Simulation summary

With PBE+D3(BJ), we obtain for Bi2InSbTe6 [Cm] a volume of 32.4 Å³/atom.
With GGA-PBE, we obtain for the (100) surface of IrO2 [P42/mnm] (6.8 Å film) a mean distance to the nearest neighbour of 1.962 Å, a distance between the film's outermost nuclei of 6.558 Å and a shortest distance between two atoms of 1.959 Å.
With vdW-DF, we obtain for the Ta2WCN2(010) surface [#38] (4.4-Å-thick slab) a work function of 3.92 eV.
Calculations on the TiCrCN(11-20) surface [#160] (5.9-Å-thick slab) with GGA-PBEsol (remark: not the ground state) yield a surface energy of 2.71 J/m2.
Calculations on a bismuth dopant on a zirconium site in rutile-type ZrO2 (on 1 of 8 sublattice sites) with r2SCAN meta-GGA yield a lattice constant a of 4.895 Å, a lattice constant c of 3.292 Å, a mean distance from the doped site to its 6 nearest neighbours of 2.217 Å and a change in volume per atom of 2.228 %.
With GGA-PBE, we obtain for a neutral vacant niobium site in AlB2-type NbB2 [#191] (24-site supercell, μ_Nb at the Nb-rich limit) (remark: doubtful: it includes the strain energy of another functional's geometry) a defect formation energy of 1.84 eV.
Calculations on a freestanding sheet of copper tin oxide CuSnO2 [#99] (1-layer-thick film) with PBE+D3(BJ) (remark: doubtful) yield a density of states within about 0.2 eV of the Fermi level of 0.253 states/eV per atom.
With GGA-PBEsol, we obtain for the zinc-blende TiC(110) surface (8.3-Å-thick slab) a surface energy of 2.07 J/m2. When TiC (Fm-3m) is measured, the mean surface energy is 1.19 J/m² (face).
With MS2, we obtain for SnC2Si2 [#8] a density of states within about 0.4 eV of the Fermi level of 0.220 states/eV per atom.
Calculations on a vanadium dopant on a tin site (site 3 of 3) in Sn3Ge2SiN8 [#6] (on 1 of 9 sublattice sites) with GGA-PBE yield a substitution energy of -2.19 eV.
Calculations on the (110) surface of NiPdSi [F-43m] (3.9 Å film) with PET-OMat-S (machine-learned potential) yield a surface energy of 1.36 J/m2.
With DFT-LDA, we obtain for a freestanding sheet of Ge4H an electron affinity of 4.31 eV.